DFT results

We ran r²SCAN+rVV10 on Fd-3m ZnGa2O4(100) on Pnma CuSbS2(001) and found that its work of separation is 1.24 J/m², its shortest distance across is 2.04 Å and its interface dipole is 1.26 eV.

We ran r²SCAN+rVV10 on P$\bar{3}$m1 Ta$_2$C(0001)/P4/nmm NaMgAs(001), coincidence cell 2 and found that its shortest distance across is 2.84 Å and its interface dipole is 2.96 eV.

We ran r²SCAN+rVV10 on R$\bar{3}$ CaMgC$_2$O$_6$(10$\bar{1}$4)/F$\bar{4}$3m BeS(100) and found that its work of separation is 0.898 J/m², its shortest distance across is 1.61 Å and its interface dipole is -1.48 eV.

When Pmn21 TaIrTe4(001) on P63/mmc VP(10-10) is calculated with r²SCAN+rVV10, the work of separation is 0.438 J/m², the shortest distance across is 2.71 Å and the contact potential is -0.537 eV.

When PtTeS on WS2 is calculated with HSE06 with r²SCAN's spin-orbit shift, the calculated lower sheet's gap is 2.04 eV and the calculated upper sheet's gap is 1.23 eV.

When P4/nmm SrHCl(001) on P63/mmc MoSe2(0001), fit 2 is calculated with r²SCAN+rVV10, the work of separation is 0.237 J/m², the shortest distance across is 3.49 Å and the interface dipole is -0.0715 eV.

We ran r²SCAN+rVV10 on P6$_3$/mmc RhTe(10$\bar{1}$0)/Fm$\bar{3}$m Cu(110) and found that its work of separation is 1.68 J/m², its shortest distance across is 2.41 Å and its contact potential is 0.247 eV.

We ran r²SCAN+rVV10 with HSE06 band edges on I$\bar{4}$2d SiO$_2$(110) contacted by Im$\bar{3}$m W(100), coincidence cell 2 (remark: this method failed a lab check: a barrier's change between two metals on one substrate) and found that its electron barrier is 2.78 eV and its hole barrier is 5.05 eV. In the lab, W on SiO2 (amorphous) shows a Schottky barrier for electrons of 3.6 eV (film, 300 K, photoelectric threshold, metal into oxide, internal photoemission).

When F$\bar{4}$3m ZnSe(100)/P6$_3$/mmc MoSe$_2$(0001), coincidence cell 2 is calculated with r²SCAN+rVV10, the work of separation is 0.323 J/m², the shortest distance across is 2.87 Å and the interface dipole is 0.423 eV.

When Fddd TiGe$_2$(111)/P$\bar{3}$m1 Ag$_2$F(10$\bar{1}$0) is calculated with r²SCAN+rVV10, the work of separation is 1.45 J/m², the shortest distance across is 1.91 Å and the contact potential is -0.517 eV.

We ran r²SCAN+rVV10 with HSE06 band edges on Pnma SrCaSi(001) contacted by P4/mbm V$_3$B$_2$(110) (remark: this method failed a lab check: a barrier's change between two metals on one substrate) and found that its electron barrier is 0.282 eV and its hole barrier is 0.560 eV.

We ran r²SCAN+rVV10 on Cmcm HfSi$_2$(010)/R$\bar{3}$c LaAlO$_3$(01$\bar{1}$2), coincidence cell 3 and found that its shortest distance across is 1.96 Å.

We ran r²SCAN+rVV10 with HSE06 band edges on a HfNCl/CdI$_2$ van der Waals heterostructure (remark: this method failed a lab check: barrier for holes) and found that its hole barrier from the lower sheet into the upper is 0.827 eV.

When P$\bar{3}$m1 CaMg$_2$N$_2$(0001) on F$\bar{4}$3m BN(110) is calculated with r²SCAN+rVV10 with HSE06 band edges, the valence offset (film less substrate) is 2.58 eV and the conduction offset (film less substrate) is 0.0915 eV.

When Fm$\bar{3}$m Al(110)/Cmc2$_1$ Si$_2$N$_2$O(110), coincidence cell 2 is calculated with r²SCAN+rVV10, the shortest distance across is 1.85 Å and the interface dipole is -0.427 eV.

We ran r²SCAN+rVV10 on I4/mcm CuAl2(101) on I-42m Cu2CdSnTe4(103) (remark: this method failed a lab check: work of separation) and found that its work of separation is 1.24 J/m².

When Pbcn CaNb$_2$O$_6$(010) on R$\bar{3}$ MgTiO$_3$(01$\bar{1}$2), coincidence cell 2 is calculated with r²SCAN+rVV10 with HSE06 band edges, the valence offset (film less substrate) is -0.781 eV and the conduction offset (film less substrate) is -0.763 eV.

We ran r²SCAN+rVV10 with HSE06 band edges on P4/nmm PrSF(001) on F-43m CdSe(100) (remark: 4f levels left out) and found that its valence offset (film less substrate) is -1.62 eV and its conduction offset (film less substrate) is -0.936 eV.

We ran r²SCAN+rVV10 on R-3m NaHoS2(0001) on Cmcm AgCuS(100), fit 3 and found that its work of separation is 0.535 J/m², its shortest distance across is 2.60 Å and its interface dipole is -2.23 eV.

We ran r²SCAN+rVV10 with HSE06 band edges on Pna2$_1$ ZnGeN$_2$(010) on P4/nmm WO$_3$(001) and found that its valence offset (film less substrate) is 1.61 eV and its conduction offset (film less substrate) is 3.21 eV.

When R3m MoS2(0001) on P-3m1 BaMg2P2(0001) is calculated with r²SCAN+rVV10, the work of separation is 0.481 J/m², the shortest distance across is 2.79 Å and the interface dipole is 1.00 eV.

We ran r²SCAN+rVV10 on P$\bar{3}$m1 ZrS$_2$(0001)/P6$_3$22 CaTa$_4$O$_{11}$(11$\bar{2}$0) and found that its work of separation is 0.270 J/m², its shortest distance across is 1.90 Å and its interface dipole is 0.404 eV.

When Rh(111) on LaAlO3(10−10) (rhombohedral perovskite structure) is calculated with r²SCAN+rVV10 (remark: this method failed a lab check: a work of adhesion's change between two substrates), the work of separation is 1.35 J/m², the work of adhesion (at most twice the metal's surface energy) is 1.35 J/m² and the contact angle is 120 degrees.

We ran DFT-r2SCAN on cubic Co$_3$Si (space group Fm$\bar{3}$m, no. 225) and found that its largest atomic moment is 1.81 μB, its magnetisation is 1.18 T, its size of the spin polarisation at Fermi level is 53 % and its lead of parallel spins over the best other order is 133 meV per magnetic atom.